Computed values

SCAN gives Se substituting for S in MgIn2S4 (space group I41/amd) (1 in 16) a calculated largest energy gap near the Fermi level of 1.997 eV and a calculated HOMO-LUMO energy gap ΔEHL of 1.997 eV.
HSE predicts that the point defect V_Te^{×} in wurtzite magnesium telluride (space group P63mc) (36-atom host supercell) has a calculated largest energy gap near the Fermi level of 1.989 eV and a calculated HOMO-LUMO energy gap ΔEHL of 1.989 eV. Experimentally, undoped MgTe (β, wurtzite, P63mc) has a band gap of 3.49 eV (direct).